First-principles data

## monoclinic Sc₃AsOS (P2₁/m)
DFT (r2SCAN) results
3d-projected local density of states at the Fermi level per eV per scandium atom: 0.69
4s-projected local density of states at the Fermi level per eV per arsenic atom: 0.005
4p-projected local density of states at the Fermi level per eV per arsenic atom: 0.088
2p-projected local density of states at the Fermi level per eV per oxygen atom: 0.046
3p-projected local density of states at the Fermi level per eV per sulfur atom: 0.050

## triclinic (C₈H₆O₄)(C₄H₄N₂) (P-1)
r2SCAN + SOC results
VB spin splitting: 0.00 meV
valence-band spin-splitting constant: 0.00 eV Å
spin-splitting energy ΔE (CB): 0.00 meV
conduction-band spin-splitting coefficient α: 0.00 eV Å

## orthorhombic Cs₂Au₃Tl (Pmma)
hybrid DFT (HSE06) results
calculated electronic band gap: 0.00 eV

## triclinic Sr(PF₆)F (P-1)
r2SCAN shifted to the HSE06 gap results
RI at 589 nm (vibration direction 35° from b): 1.40
n (λ = 589 nm, E at 32° to a): 1.42
n (λ = 589 nm, E at 55° to c): 1.42

## hexagonal AuScO₂ (P6₃/mmc)
DFT (r2SCAN) results
B0: 150 GPa

## CsPbYI6 (P312)
r2SCAN shifted to the HSE06 gap + SOC results
absorption threshold for vertical transitions at α = 1 μm⁻¹: 3.18 eV
calculated offset of the absorption onset above the band gap: 0.01 eV
absorption threshold for vertical transitions at α = 10 μm⁻¹: 3.35 eV
direct absorption coefficient at 589 nm: 0.00 per μm
limiting efficiency of a 0.5-micrometre-thick solar cell based on the direct absorption spectrum: 2.9 %

## orthorhombic Sr₂IrPdIn₄ (Amm2)
DFT (r2SCAN) results
product of resistivity and electron mean free path along the least favourable axis: 27.3 ×10⁻¹⁶ Ω m²

## orthorhombic ZnSiO₃ (Pbca)
r2SCAN + SOC results
VB spin splitting: 0.00 meV
valence-band spin-splitting constant: 0.00 eV Å
spin-splitting energy ΔE (CB): 0.00 meV
conduction-band spin-splitting coefficient α: 0.00 eV Å